{"compound": "tetragonal Ti₃Ru₂Fe", "space_group": "P4/mmm", "method": "MACE-MPA-0 (machine-learned potential)", "remark": "without LO-TO splitting", "maximum zone-center phonon frequency (no LO-TO splitting) [cm^-1]": 313}